{"formula": "Hf3NbCN2", "sg": "Imm2", "case": "(010) surface plane, 9.0 Å film", "xc": "r2SCAN", "E_vac − EF [eV]": 3.09}
{"formula": "GeSiCSn", "sg": "Pm", "case": "V_Ge^{0} (next to 1 Si and 3 Sn), 32-atom cell", "xc": "HSE06", "density of states N(E) averaged over approximately EF ± 0.4 eV [states/eV per atom]": 0.078}
{"formula": "WAl5", "sg": "P6_322", "case": "Ir_Al (site 3 of 3), 1 in 30", "xc": "r2SCAN", "substitution energy E_sub [eV]": -0.83}
{"formula": "Mg2Cd3S4Se", "sg": "R3m", "xc": "r2SCAN", "formation energy [eV atom⁻¹]": -1.13}
{"formula": "Cd4ZnSe5", "sg": "R3m", "xc": "r2SCAN", "harmonic average of the effective mass of holes over crystal directions [m0]": 0.253}
{"formula": "MnBi2GeS6", "sg": "R3", "case": "V_S^{0} (2-fold site), 30-atom cell", "xc": "r2SCAN", "remark": "not the ground state; doubtful: the cells may differ in a second way, such as a distortion that only some of them made, so their differences needn't come from the stated change", "net magnetic moment of the simulation cell (spin only) [Bohr magnetons]": 13, "maximum spin magnetic moment on a single atom [Bohr magnetons]": 4.289}
{"formula": "NaAlP2Se6", "case": "Al_Na^{0} in a sheet, 40-atom cell", "xc": "HISS", "ionization energy [eV]": 4.23}
{"formula": "Y6RuI10", "sg": "P-1", "case": "neutral Ru-on-I antisite (site 2 of 5), 34-atom cell", "xc": "r2SCAN+D3(BJ)", "net magnetic moment of the simulation cell (spin only) [Bohr magnetons]": 1, "maximum spin magnetic moment on a single atom [Bohr magnetons]": 0.159}
{"formula": "ordered Ga0.8Al0.2As", "sg": "Cm", "case": "(010) surface plane, 6.0 Å film", "xc": "PBEsol", "surface energy per unit area [J/m^2]": 0.76}
{"formula": "A15 Mo3Ir", "case": "Cd_Mo, 1 in 24", "xc": "optB88-vdW", "density of states N(E) averaged over approximately EF ± 0.4 eV [states/eV per atom]": 0.994}
{"formula": "SnSiGe2", "sg": "Pmc21", "case": "(010) surface, 14.2 Å film, hydrogen-capped", "xc": "HISS", "calculated lowest direct bandgap [eV]": 1.189}
{"formula": "Ga8PAs4Sb3", "sg": "Cm", "xc": "HSE06", "calculated largest gap near EF [eV]": 0.726, "calculated occupied-unoccupied gap [eV]": 0.726}
{"formula": "Mn2CoZn", "sg": "F-43m", "case": "(110) surface plane, 6.0 Å film", "xc": "r2SCAN", "density of states N(E) averaged over approximately EF ± 0.2 eV [states/eV per atom]": 0.705, "degree of spin polarisation around EF [%]": -44.52, "maximum spin magnetic moment on a single atom [Bohr magnetons]": 3.930}
{"formula": "MoCoNi2Si5", "sg": "I-4m2", "xc": "PET-OMat-S (machine-learned potential)", "formation energy [eV atom⁻¹]": -0.29}
{"formula": "Sn3GeSi2", "sg": "I-4m2", "case": "V_Sn^{0} (next to 4 Si), 30-atom cell", "xc": "HSE06", "remark": "doubtful", "net magnetic moment of the simulation cell (spin only) [Bohr magnetons]": 0.251, "maximum spin magnetic moment on a single atom [Bohr magnetons]": 0.166}
{"formula": "Rh2ZnSn4", "sg": "R-3m", "case": "neutral Sn interstitial, 28-atom cell", "xc": "HSE06", "density of states N(E) averaged over approximately EF ± 0.4 eV [states/eV per atom]": 0.323}